DFT results

Within PBE+D3(BJ), monoclinic CdBiO2Cl in P21/m (+1% uniaxial strain along [001], other dimensions held) is found to have an electron effective mass of 0.68 m₀.